Calculations on CBrN [Pmmn, orthorhombic] (under biaxial strain of -1.6% in the (010) plane) with HSE06+D3 yield a mean atomic volume of 23.5 Å³ per atom.
Calculations on Ta4Pt5 [I4/mmm, tetragonal] with DFT-PBEsol yield a mean atomic volume of 16.0 Å³ per atom.